Task: estimate the rev-vdW-DF2 result for Si-terminated TaSi<sub>2</sub>(10-12) with one Ta atom 0.8 Å below the surface replaced by Pt.
Answer: d<sub>min</sub>(Pt–Ta) 3.02 Å